Calculated properties

MnCu2Ga3 (P4/mmm); DFT-HSE06; calculated band gap: 0.0 eV
LaAu2 (Imma), (110) surface, 9.8 Å film; DFT-PBEsol; calculated band gap: 0.0 eV